First-principles data

| compound | method | Stark shift of E_g [meV] | gate voltage [V] | capacitive equivalent thickness [nm] |
|---|---|---|---|---|
| H\|Si3\|NC at +1.5% strain with 12×10¹² holes per cm² | LDA (rigid bands) | -39 | -1.36 | 1.74 |